Simulation summary

cobalt (Fm-3m), substitutional niobium impurity, 1 out of 27 by DFT-PBE -> electronic density of states near the Fermi level (within about 0.4 eV) 1.132 states/eV per atom, spin polarization near the Fermi level -67.75 %, highest spin magnetic moment among all atomic sites 1.841 μB
Nb2W2S5Se3 (P3m1), neutral sulfur-on-tungsten antisite defect (next to 3 S and 3 Se), supercell of 36 atoms by PBE+D3(BJ) (remark: doubtful) -> electronic density of states near the Fermi level (within about 0.4 eV) 0.470 states/eV per atom